Simulation summary

Formula & Space group & Theory & Result \\
\hline
Zr$_{3}$S & #182 & PBEsol & volume 21.1 Å³/atom \\
Fe$_{4}$TaHf & #164 & LDA & magnetization M 0.80 μB/atom \\